Computed values

Within LAK on r2SCAN geometries, an O atom (bonded to 2 Ga and 1 Zn; 3.24 Å from the defect) at interstitial H (charge -1; as H on metal; nearest metals Ga at 1.5 Å, Ga at 2.7 Å, Ga at 2.8 Å, Ga at 3.2 Å and Zn at 3.4 Å) in amorphous gallium-zinc oxide (5:1 Ga:Zn) (remark: such values missed their lab check; a learned potential made the glass; usually not the lowest form at this charge) is found to have a quadrupole coupling C_Q of ¹⁷O of 4.68 MHz.
An O atom (bonded to 4 In; 2.78 Å from the defect) at an O vacancy holding two H (charge +2; as one H on metal and a hydroxyl; the missing O was bonded to 3 In; nearest metals In at 2.0 Å, In at 2.1 Å, In at 2.3 Å, Zn at 3.4 Å and In at 3.6 Å) in amorphous indium-zinc oxide (5:1 In:Zn) was studied in LAK on r2SCAN geometries (remark: such values missed their lab check; a learned potential made the glass), where its quadrupole coupling C_Q of ¹⁷O equals -2.54 MHz.
An O atom (bonded to 2 In and 1 Ga at 1.90 to 2.18 Å) in amorphous indium-gallium oxide (3:1 In:Ga) (defect-free quenched configuration #7) was studied in r²SCAN (remark: such values missed their lab check; a learned potential made the glass), where its quadrupole coupling C_Q of ¹⁷O equals 4.51 MHz and its field-gradient asymmetry η equals 0.55.
An O atom (bonded to 2 In and 1 Ga; 3.31 Å from the defect) at an O vacancy with one H 2.2 Å away (charge -1; as H on metal; the missing O was bonded to 4 In; the metals nearest to the vacant site are In at 1.8 Å, In at 2.0 Å, In at 2.4 Å, In at 2.6 Å and In at 3.7 Å) in amorphous In-Ga-Zn oxide (In:Ga:Zn = 3:1:1) was studied in r²SCAN (remark: such values missed their lab check; a learned potential made the glass; it may ionize in a larger cell; metals trap two of the electrons, and in HSE06 such forms are almost never as stable as charge +1), where its quadrupole coupling C_Q of ¹⁷O equals 4.43 MHz and its field-gradient asymmetry η equals 0.62.
An O atom (bonded to 1 In and 3 Zn; 3.92 Å from the defect) at an O vacancy holding one H (charge +1; as H on metal; the missing O was bonded to 1 In, 1 Ga and 1 Zn; nearest metals Zn at 1.9 Å, In at 2.2 Å, In at 3.0 Å, Zn at 3.1 Å and Zn at 3.1 Å) in amorphous In-Ga-Zn oxide (In:Ga:Zn = 2:1:3) was studied in HSE06 on r2SCAN geometries (remark: such values missed their lab check; a learned potential made the glass; includes a lasting rearrangement of the glass), where its quadrupole coupling C_Q of ¹⁷O equals -3.11 MHz.
An O atom (bonded to 4 In; 3.60 Å from the defect) at an O vacancy holding one H (charge -1; as H on metal; the missing O was bonded to 3 In; nearest metals In at 2.1 Å, In at 2.2 Å, In at 2.3 Å, Zn at 3.1 Å and Zn at 3.2 Å) in amorphous In-Zn oxide (In:Zn = 1:1) was studied in HSE06 on r2SCAN geometries (remark: such values missed their lab check; a learned potential made the glass; it may ionize in a larger cell; metals trap two of the electrons, and in HSE06 such forms are almost never as stable as charge +1), where its quadrupole coupling C_Q of ¹⁷O equals 2.70 MHz.
Within r²SCAN, an O atom (bonded to 3 In; 2.94 Å from the defect) at an O vacancy holding one H (charge +1; as H on metal; the missing O was bonded to 2 In, 1 Ga and 1 Zn; nearest metals Ga at 1.8 Å, Zn at 2.1 Å, In at 2.2 Å, In at 2.5 Å and In at 3.4 Å) in amorphous In-Ga-Zn oxide (In:Ga:Zn = 3:2:1) (remark: such values missed their lab check; a learned potential made the glass) is found to have a quadrupole coupling C_Q of ¹⁷O of 4.60 MHz and a field-gradient asymmetry η of 0.26.
Within r²SCAN, an O atom (bonded to 3 Ga; 3.47 Å from the defect) at interstitial H (charge -1; as H on metal; nearest metals In at 1.8 Å, In at 2.0 Å, Ga at 2.8 Å, Ga at 2.8 Å and In at 3.2 Å) in amorphous indium-gallium oxide (1:5 In:Ga) (remark: such values missed their lab check; a learned potential made the glass; usually not the lowest form at this charge; includes a lasting rearrangement of the glass) is found to have a quadrupole coupling C_Q of ¹⁷O of 6.29 MHz and a field-gradient asymmetry η of 0.09.
An O atom (bonded to 1 Ga and 3 Zn; to 1 Ga and 2 Zn without the defect; 3.06 Å from the defect) at an O vacancy holding two H (charge 0; as two H on metals; the missing O was bonded to 2 Ga and 1 Zn; nearest metals Ga at 1.7 Å, Ga at 2.9 Å, Ga at 3.1 Å, Zn at 3.6 Å and Ga at 3.7 Å) in amorphous gallium-zinc oxide (1:1 Ga:Zn) was studied in r²SCAN (remark: such values missed their lab check; a learned potential made the glass; includes a lasting rearrangement of the glass; the sign means little, as η is near 1), where its quadrupole coupling C_Q of ¹⁷O equals 2.27 MHz and its field-gradient asymmetry η equals 0.92.
Within r²SCAN, an O atom (bonded to 3 Ga; 2.50 Å from the defect) at an O vacancy holding two H (charge +2; as one H on metal and a hydroxyl; the missing O was bonded to 2 In and 2 Ga; nearest metals Ga at 1.8 Å, Ga at 1.9 Å, In at 2.7 Å, In at 3.2 Å and Ga at 3.5 Å) in amorphous indium-gallium oxide (2:1 In:Ga) (remark: such values missed their lab check; a learned potential made the glass; includes a lasting rearrangement of the glass) is found to have a quadrupole coupling C_Q of ¹⁷O of 4.80 MHz and a field-gradient asymmetry η of 0.45.
An O atom (bonded to 2 Ga and 1 Zn; 3.57 Å from the defect) at interstitial H (charge +1; as a hydroxyl; nearest metals Zn at 2.3 Å, Zn at 2.4 Å, Ga at 2.4 Å, Ga at 2.5 Å and In at 3.0 Å) in a-In–Ga–Zn–O with cation ratio In:Ga:Zn = 2:3:1 was studied in LAK on r2SCAN geometries (remark: such values missed their lab check; a learned potential made the glass; the sign means little, as η is near 1), where its quadrupole coupling C_Q of ¹⁷O equals -3.41 MHz.
Within r²SCAN, an O atom (of a hydroxyl; neighbours Zn at 1.85 Å (which has 4 O), Zn at 1.95 Å (3 O); H at 0.988 Å; 0.99 Å from the defect) at interstitial H (charge -1; as a hydroxyl; nearest metals Zn at 2.3 Å, Ga at 2.4 Å, Ga at 2.5 Å, Zn at 2.6 Å and Ga at 3.3 Å) in amorphous Ga-Zn oxide (Ga:Zn = 2:1) (remark: such values missed their lab check; a learned potential made the glass; it may ionize in a larger cell; metals trap two of the electrons) is found to have a quadrupole coupling C_Q of ¹⁷O of 5.56 MHz and a field-gradient asymmetry η of 0.68.
Within LAK on r2SCAN geometries, an O atom (bonded to 2 In, 1 Ga and 1 Zn; 2.97 Å from the defect) at an O vacancy with one H 3.2 Å away (charge -1; as H on metal; the missing O was bonded to 2 In, 1 Ga and 1 Zn; the metals nearest to the vacant site are Ga at 1.5 Å, In at 1.9 Å, In at 2.1 Å, Ga at 3.7 Å and In at 3.8 Å) in a-In–Ga–Zn–O with cation ratio In:Ga:Zn = 4:1:1 (remark: such values missed their lab check; a learned potential made the glass; it may ionize in a larger cell; metals trap two of the electrons, and in HSE06 such forms are almost never as stable as charge +1; includes a lasting rearrangement of the glass) is found to have a quadrupole coupling C_Q of ¹⁷O of -2.42 MHz.
Within LAK on r2SCAN geometries, an O atom (neighbours Zn at 1.94 Å (which has 3 O), Zn at 1.98 Å (4 O), Zn at 1.98 Å (4 O), In at 2.16 Å (5 O); 3.17 Å from the defect) at an O vacancy (charge +2; the missing O was bonded to 1 In and 2 Zn; nearest metals In at 2.2 Å, Zn at 2.7 Å, Zn at 2.8 Å, Zn at 2.8 Å and Zn at 3.0 Å) in amorphous In-Ga-Zn oxide (In:Ga:Zn = 5:1:6) (remark: such values missed their lab check; a learned potential made the glass; includes a lasting rearrangement of the glass; the sign means little, as η is near 1) is found to have a quadrupole coupling C_Q of ¹⁷O of -2.26 MHz and a field-gradient asymmetry η of 0.90.
Within LAK on r2SCAN geometries, an O atom (bonded to 2 In and 2 Zn; 3.02 Å from the defect) at an O vacancy with one H 2.9 Å away (charge -1; as H on metal; the missing O was bonded to 2 Ga and 1 Zn; the metals nearest to the vacant site are In at 2.1 Å, In at 2.1 Å, Zn at 2.2 Å, Zn at 3.3 Å and Ga at 3.4 Å) in a-In–Ga–Zn–O with cation ratio In:Ga:Zn = 2:1:2 (remark: such values missed their lab check; a learned potential made the glass; it may ionize in a larger cell; metals trap two of the electrons, and in HSE06 such forms are almost never as stable as charge +1; includes a lasting rearrangement of the glass) is found to have a quadrupole coupling C_Q of ¹⁷O of -2.86 MHz.
An O atom (bonded to 4 In at 2.10 to 2.28 Å) in In$_{2}$O$_{3}$ (amorphous) (defect-free quenched configuration #7) was studied in HSE06 on r2SCAN geometries (remark: such values missed their lab check; a learned potential made the glass), where its quadrupole coupling C_Q of ¹⁷O equals -1.84 MHz.
Within HSE06 on r2SCAN geometries, an O atom (bonded to 3 Ga; 2.82 Å from the defect) at an O vacancy holding one H (charge +1; as H on metal; the missing O was bonded to 3 Ga; nearest metals Ga at 1.7 Å, Ga at 1.9 Å, Ga at 2.8 Å, Ga at 2.9 Å and Ga at 3.2 Å) in Ga$_{2}$O$_{3}$ (amorphous) (remark: such values missed their lab check; a learned potential made the glass) is found to have a quadrupole coupling C_Q of ¹⁷O of 4.24 MHz.
An O atom (bonded to 2 In and 2 Zn; 2.91 Å from the defect) at an O vacancy holding one H (charge +1; as H on metal; the missing O was bonded to 1 In and 3 Zn; nearest metals Zn at 1.7 Å, Zn at 2.2 Å, In at 2.2 Å, Zn at 2.5 Å and Zn at 3.2 Å) in amorphous indium-zinc oxide (1:3 In:Zn) was studied in r²SCAN (remark: such values missed their lab check; a learned potential made the glass), where its quadrupole coupling C_Q of ¹⁷O equals 2.30 MHz and its field-gradient asymmetry η equals 0.62.
An O atom (bonded to 3 In and 1 Ga; 3.10 Å from the defect) at an O vacancy (charge 0; the missing O was bonded to 2 Ga and 1 Zn; nearest metals Ga at 1.5 Å, Ga at 1.7 Å, Zn at 2.1 Å, Ga at 3.2 Å and In at 3.5 Å) in a-In–Ga–Zn–O with cation ratio In:Ga:Zn = 10:1:1 was studied in LAK on r2SCAN geometries (remark: such values missed their lab check; a learned potential made the glass; it may ionize in a larger cell), where its quadrupole coupling C_Q of ¹⁷O equals -2.22 MHz.
Within LAK on r2SCAN geometries, an O atom (bonded to 3 Ga; 2.62 Å from the defect) at an O vacancy holding one H (charge -1; as H on metal; the missing O was bonded to 1 In, 1 Ga and 1 Zn; nearest metals Ga at 1.6 Å, Zn at 1.7 Å, In at 2.5 Å, Zn at 3.2 Å and Ga at 3.2 Å) in a-In–Ga–Zn–O with cation ratio In:Ga:Zn = 1:2:1 (remark: such values missed their lab check; a learned potential made the glass; metals trap two of the electrons, and in HSE06 such forms are almost never as stable as charge +1) is found to have a quadrupole coupling C_Q of ¹⁷O of 4.65 MHz.
Within LAK on r2SCAN geometries, an O atom (bonded to 2 In and 2 Ga; 3.37 Å from the defect) at an O vacancy holding two H (charge 0; as two H on metals; the missing O was bonded to 2 In and 2 Zn; nearest metals In at 2.0 Å, Zn at 2.0 Å, Zn at 2.2 Å, In at 2.7 Å and Ga at 3.3 Å) in amorphous InGaZnO4 (cooled at 3 K/ps) (remark: such values missed their lab check; a learned potential made the glass) is found to have a quadrupole coupling C_Q of ¹⁷O of -1.85 MHz.
An O atom (bonded to 4 In; 3.10 Å from the defect) at interstitial H (charge +1; as a hydroxyl; nearest metals Zn at 2.3 Å, In at 2.6 Å, In at 2.7 Å, In at 2.8 Å and In at 3.0 Å) in amorphous In-Zn oxide (In:Zn = 2:1) was studied in HSE06 on r2SCAN geometries (remark: such values missed their lab check; a learned potential made the glass), where its quadrupole coupling C_Q of ¹⁷O equals -2.34 MHz.
An O atom (bonded to 1 In and 3 Zn; 2.89 Å from the defect) at an O vacancy holding one H (charge +1; as H on metal; the missing O was bonded to 4 Zn; nearest metals Zn at 1.9 Å, Zn at 1.9 Å, Zn at 2.0 Å, Zn at 2.5 Å and Zn at 3.5 Å) in amorphous indium-zinc oxide (1:2 In:Zn) was studied in LAK on r2SCAN geometries (remark: such values missed their lab check; a learned potential made the glass), where its quadrupole coupling C_Q of ¹⁷O equals 1.87 MHz.
An O atom (bonded to 1 In and 2 Ga; 3.57 Å from the defect) at interstitial H (charge +1; as a hydroxyl; nearest metals Ga at 2.4 Å, In at 2.7 Å, Ga at 3.0 Å, Zn at 3.1 Å and Ga at 3.4 Å) in a-In–Ga–Zn–O with cation ratio In:Ga:Zn = 1:4:1 was studied in r²SCAN (remark: such values missed their lab check; a learned potential made the glass), where its quadrupole coupling C_Q of ¹⁷O equals 6.21 MHz and its field-gradient asymmetry η equals 0.47.